Computed values

compound & case & theory & remark & result \\
\hline
orthorhombic-phase Hf₀.₅Zr₀.₅O₂ with TiN(111) top and bottom electrodes and 5.6 O atoms added per nm² & O atom (bonded to 1 Ti at 1.92 Å and 2 Zr at 2.00 to 2.06 Å; 2.5 Å from the defect's centre; 1.9 Å into the orthorhombic Hf0.5Zr0.5O2 from the electrode's outer plane that the polarization points away from) at interstitial N (1.4 Å outside the electrode's outer plane that the polarization points away from) in a stack & PBEsol ΔSCF on r2SCAN geometries & atoms' shifts narrowly missed their lab check; one small model of the interface; the oxide has a head-to-head domain wall; includes a wider rearrangement of the stack; atoms move off their sites & change in the same atom's O 1s binding energy on introducing the defect -1.26 eV; ΔEB^initial(O 1s) vs. the same atom without the defect -1.50 eV; O 1s chemical shift due to final-state effects, relative to the same atom in the defect-free system 0.24 eV \\
a-InGaZnO₄ obtained at a quenching rate of 3 K ps⁻¹ & hydroxyl's O at interstitial H (charge -1; with two electrons trapped on metals) & HSE06 ΔSCF on r2SCAN geometries & a learned potential made the glass; without the cell's charged background, about 0.2 eV higher per unit of positive charge; some sites may ionize in a larger cell; some sites aren't minima in HSE06; most sites include a lasting rearrangement of the glass; most sites are probably less stable than at charge +1 & O 1s core-level binding energy shift relative to the O average in the defect-free film, averaged over the 4 sites bonded to 1 In and 1 Zn 0.26 eV \\
HfO2/SiO2 on Si0.75Ge0.25(001) strained to Si & O atom (bonded to 1 Si at 1.63 Å and 1 Hf at 1.96 Å with an angle of 128°; 4.2 Å from the defect's centre; 2.0 Å into the amorphous SiO2 from the SiO2/HfO2 interface nearest the channel's upper face) at a Si dangling bond (backed by two Si and one Ge) with added Cl (charge 0; 0.5 Å into the amorphous SiO2 from the Si0.75Ge0.25/SiO2 interface at the channel's upper face) in a stack & HSE06 ΔSCF & atoms' shifts narrowly missed their lab check; one small model of the interface; the alloy is an ordered stand-in & ΔBE of O 1s (reference: mean line inside the a-SiO₂ on top of the channel, defect absent) -0.75 eV \\
a-HfO₂/a-InGaZn₄O₇ stack & O atom (bonded to 1 H at 1.00 Å, 2 Zn at 2.04 to 2.05 Å and 1 In at 2.14 Å; bonded to the added H; 2.2 Å into the amorphous InGaZn4O7 from the interface) at an O vacancy with added 2 H (charge +4; 2.0 Å into the amorphous InGaZn4O7 from the interface) in a stack & r2SCAN ΔSCF on HSE06 geometries & atoms' shifts narrowly missed their lab check; one small model of the interface; includes a wider rearrangement of the stack; the passivant doesn't stay bonded at the defect & change in the same atom's O 1s binding energy on introducing the defect 2.42 eV \\
clean h-La₂O₃(0001) surface & O atom (in OH; bonded to H, and to 3 La of the surface; donating an H bond to O) of reacted H2O2 (split into 2 × OH (on La)), 0.83 nm⁻² coverage & PBEsol ΔSCF on r2SCAN+rVV10 geometries & not checked against measurements; other products may be lower; a little less sure, as it converged slowly & ΔBE(O 1s) vs. O bonded to H and O in H₂O₂(g) -5.75 eV \\
amorphous La2O3 on amorphous HfO2 & O atom (bonded to 3 La at 2.25 to 2.35 Å; 3.8 Å from the defect's centre; 6.1 Å into the amorphous La2O3 from the interface) at an O vacancy (charge 0; 3.5 Å into the amorphous La2O3 from the interface) in a stack & HSE06 ΔSCF & atoms' shifts narrowly missed their lab check; one small model of the interface; includes a wider rearrangement of the stack; atoms move off their sites; the atoms were relaxed in a higher electronic state & change in the same atom's O 1s binding energy on introducing the defect 0.06 eV \\
TiN(001)/m-ZrO₂(010)/TiN(001) (+5.5 O/nm²) & O atom (bonded to 2 Zr at 1.91 to 2.05 Å with an angle of 139°; 1.6 Å from the defect's centre; 2.6 Å into the monoclinic ZrO2(010) from the electrode's outer plane) at an O vacancy (4.2 Å into the monoclinic ZrO2(010) from the electrode's outer plane) in a stack & PBEsol ΔSCF on r2SCAN geometries & atoms' shifts narrowly missed their lab check; one small model of the interface & change in the same atom's O 1s binding energy on introducing the defect 0.48 eV; ΔEB^initial(O 1s) vs. the same atom without the defect 0.22 eV; O 1s chemical shift due to final-state effects, relative to the same atom in the defect-free system 0.26 eV \\
amorphous mixed oxide of indium, gallium and zinc in the atomic proportions 10:1:1 & O atom (of a hydroxyl; neighbours In at 2.17 Å (which has 6 O), Ga at 2.28 Å (6 O), In at 2.35 Å (5 O); H at 0.979 Å; 0.98 Å from the defect) at interstitial H (charge -1; as a hydroxyl; nearest metals In at 2.5 Å, In at 2.7 Å, In at 2.8 Å, Ga at 2.8 Å and Ga at 2.9 Å) & r2SCAN ΔSCF & a learned potential made the glass; it may ionize in a larger cell; metals trap two of the electrons, and in HSE06 such forms are almost never as stable as charge +1; without the cell's charged background, about 0.2 eV higher per unit of positive charge & O 1s chemical shift in binding energy, referenced to the average of all O sites in the defect-free film 0.98 eV \\
adsorbate-free Cu(111) & O atom (bonded to C and Ge, and to Cu of the surface; O-C 1.43 Å, O-Ge 1.87 Å, O-surface Cu 2.04 Å) of intact adsorbed Ge(OMe)4, 1.14 nm⁻² coverage & r2SCAN ΔSCF on r2SCAN+rVV10 geometries & not checked against measurements; at best metastable, as a reacted form is lower & core-level O 1s binding-energy shift (relative to O bonded to C and Ge in gaseous Ge(OMe)4, after adding the adsorbate-free surface's work function) -1.87 eV; initial-state part of the O 1s shift (relative to O bonded to C and Ge in gaseous Ge(OMe)4, after adding the adsorbate-free surface's work function) 0.79 eV; final-state (screening) part of the O 1s shift (relative to O bonded to C and Ge in gaseous Ge(OMe)4, after adding the adsorbate-free surface's work function) -2.66 eV \\
a-Al₂O₃/a-InGaZnO₄ stack & O atom (bonded to 4 Al at 1.84 to 2.15 Å; 2.8 Å from the defect's centre; 3.2 Å into the amorphous Al2O3 from the interface) at In on Al's site (charge 0; 1.4 Å into the amorphous Al2O3 from the interface) in a stack & PBEsol ΔSCF on HSE06 geometries & atoms' shifts narrowly missed their lab check; one small model of the interface; includes a wider rearrangement of the stack; atoms move off their sites & O 1s binding energy shift relative to the average inside the defect-free amorphous Al₂O₃ 0.54 eV; initial-state part of ΔEB(O 1s) w.r.t. the mean EB of interior sites in amorphous Al₂O₃ with the defect absent 0.66 eV; ΔBE(O 1s), final-state component, w.r.t. avg. BE inside defect-free a-Al₂O₃ -0.12 eV \\
(111) surface of TiN with a full NH overlayer where the next nitrogen layer would lie & O atom (in C9H21O3Ti; bonded to C and Ti; accepting an H bond from N; one of 3 alike) of the adsorbed product of the step N-H* + Ti(OiPr)4 → N-Ti(OiPr)3* + iPrOH, 1.08 nm⁻² coverage & r2SCAN ΔSCF on r2SCAN+rVV10 geometries & not checked against measurements; an idealized termination; the product may have lower forms; the hole is probably overscreened in this small cell & core-level O 1s binding-energy shift (relative to O bonded to C and Ti in gaseous Ti(OiPr)4, after adding the adsorbate-free surface's work function) -1.83 eV; final-state (screening) part of the O 1s shift (relative to O bonded to C and Ti in gaseous Ti(OiPr)4, after adding the adsorbate-free surface's work function) -1.58 eV \\
amorphous ternary oxide containing gallium and zinc in a mole ratio of 1 to 5 & O atom (neighbours Zn at 1.92 Å (which has 3 O), Zn at 1.99 Å (4 O), Zn at 2.00 Å (4 O), Zn at 2.06 Å (3 O); 2.91 Å from the defect) at an O vacancy holding two H (charge 0; as two H on metals; the missing O was bonded to 2 Ga and 1 Zn; nearest metals Ga at 1.8 Å, Zn at 2.0 Å, Ga at 2.8 Å, Zn at 3.2 Å and Zn at 3.3 Å) & HSE06 ΔSCF on r2SCAN geometries & not checked against measurements; a learned potential made the glass; includes a lasting rearrangement of the glass & O 1s chemical shift in binding energy, referenced to the average of all O sites in the defect-free film 0.65 eV \\